[LDA] NiCoSi4 (P4/mmm), (101) facet, slab thickness = 12.4 Å: electron work function = 5.05 eV
[r²SCAN] Mo6GaAl (Pm-3), Cd substituting for Ga, 1 in 4: DOS near E_F (about ±0.4 eV) = 0.411 states/eV per atom